Computed values

α-cristobalite SiO2(101) surface with 4.9 single silanol groups per nm², band of the Ru-C stretch of CH bonded to two C and Ru (mixed with the skeletal bend at Ru bonded to five C and two O; skeletal bend at CH bonded to two C and Ru; one mode per cell) at the reacting site after the step O-H* + Ru(EtCp)(dmpd) → O-Ru(EtCp)* + Hdmpd (dmpd = 2,4-dimethylpentadienyl), slab model with a cell area of 1.6 nm² | DFT (PBEsol) (remark: not checked against measurements; the product may have lower forms; less sure, as it couples to atoms that were held; rough, from few k-points) | infrared intensity (per cell, summed over both in-plane directions) 1.6 km/mol
amorphous indium-zinc oxide (1:2 In:Zn), O atom (bonded to 4 Zn; 3.59 Å from the defect) at an O vacancy holding one H (charge -1; as H on metal; the missing O was bonded to 1 In and 3 Zn; nearest metals In at 1.9 Å, Zn at 1.9 Å, Zn at 2.3 Å, Zn at 2.4 Å and Zn at 3.6 Å) | HSE06 on r²SCAN geometries (remark: such values missed their lab check; a learned potential made the glass; it may ionize in a larger cell; metals trap two of the electrons, and in HSE06 such forms are almost never as stable as charge +1) | quadrupole coupling C_Q of ¹⁷O 2.24 MHz